formula	symmetry	functional	remark	energy of formation [eV per atom]
Ti2PdNiSi4	Pm, No. 6	revPBE	doubtful: it includes the strain energy of another functional's geometry	-0.39